Computed values

MoCo2 in Fd-3m, on the lattice of NbCo2 | PET-OMat-S (machine-learned potential) | VRH shear modulus G 103.1 GPa | E_VRH 260.4 GPa | stiffness matrix element C11 317.6 GPa | stiffness matrix element C12 115.9 GPa | stiffness matrix element C44 104.6 GPa | ν_H 0.263
Hf2ZrMoN4 in No. 156, shear strain of +3.6% between the [1-100] and [0001] directions | PET-OMat-S (machine-learned potential) | energy relative to the unstrained structure 5.384 meV/atom | shear stress 4.028 GPa
W2Mo2Se5Te3 in No. 156, [11-20] axis strained uniaxially by -1% | rev-vdW-DF2 (remark: doubtful: the gap is so narrow that the bands may be inverted) | electron effective mass m* 0.66 m_0
Cs3Cl2Br in No. 71, [100] axis strained uniaxially by -2.4% | DFT-PBEsol | computed VBM–CBM gap 4.5 eV